{"formula": "Ba4As2P", "sg": "I-42d", "xc": "r2SCAN+rVV10", "bulk modulus B [GPa]": 36}
{"formula": "Pd2Cu9Au", "sg": "P4/mmm", "xc": "r2SCAN", "bulk modulus B [GPa]": 167}
{"formula": "CaY2Cu3", "sg": "P4/mmm", "xc": "r2SCAN", "bulk modulus B [GPa]": 60}
{"formula": "RbPt2S3", "sg": "R-3m", "xc": "r2SCAN", "bulk modulus B [GPa]": 36}
{"formula": "YPt3Ge", "sg": "P4mm", "xc": "r2SCAN", "bulk modulus B [GPa]": 132}
{"formula": "ScPd6Zn5", "sg": "Cmmm", "xc": "r2SCAN", "bulk modulus B [GPa]": 152}
{"formula": "TiTaMo2", "sg": "Fm-3m", "xc": "r2SCAN", "bulk modulus B [GPa]": 209}
{"formula": "C13H12AgN3O3", "sg": "P-1", "xc": "r2SCAN+rVV10", "bulk modulus B [GPa]": 19}
{"formula": "KNiPaS3", "sg": "Cmcm", "xc": "r2SCAN", "bulk modulus B [GPa]": 42}
{"formula": "Sr5Si2As", "sg": "I4/mcm", "xc": "r2SCAN", "bulk modulus B [GPa]": 36}
{"formula": "Y3Au4Al4", "sg": "Immm", "xc": "r2SCAN", "bulk modulus B [GPa]": 107}
{"formula": "La2Ni3Si2", "sg": "P21/c", "xc": "r2SCAN", "bulk modulus B [GPa]": 96}
{"formula": "Ba5Ge2Te2", "sg": "Cmce", "xc": "r2SCAN+rVV10", "bulk modulus B [GPa]": 32}
{"formula": "Zr2Pd9Au", "sg": "P4/mmm", "xc": "r2SCAN", "bulk modulus B [GPa]": 177}
{"formula": "C12H14O4Zn", "sg": "Cc", "xc": "r2SCAN+rVV10", "bulk modulus B [GPa]": 22}
{"formula": "LaHfNi2Si2", "sg": "P-3m1", "xc": "r2SCAN", "bulk modulus B [GPa]": 124}